DFT results

compound & case & method & remark & net s spin on the atom (in its PAW sphere) [electrons] & net p spin on the atom (in its PAW sphere) [electrons] & net d spin on the atom (in its PAW sphere) [electrons] \\
\hline
amorphous InGaZnO4 & Zn atom (neighbours O at 1.91, 1.97, 2.04 and 2.12 Å; nearest metal Ga at 3.00 Å; 7.98 Å from the defect) at an O vacancy holding one H (charge 0; as H on metal; the missing O was bonded to 3 In and 1 Zn; nearest metals In at 2.1 Å, Zn at 2.3 Å, In at 2.5 Å, In at 2.8 Å and Ga at 3.0 Å) & LAK on r2SCAN geometries & a learned potential made the glass; this form is never the stable one in HSE06 & 0.005 & 0.005 & 0.002 \\
amorphous oxide with a metal composition of In:Ga:Zn = 1:3:2 & In atom (neighbours O at 2.06, 2.08, 2.12, 2.14 and 2.32 Å; nearest metal In at 3.24 Å; 4.77 Å from the defect) at an O vacancy (charge +1; the missing O was bonded to 2 Ga and 1 Zn; nearest metals Ga at 1.7 Å, Ga at 1.7 Å, Zn at 2.6 Å, Ga at 3.3 Å and Zn at 3.5 Å) & LAK on r2SCAN geometries & a learned potential made the glass; this form is never the stable one in HSE06 & 0.002 & 0.003 & 0.001 \\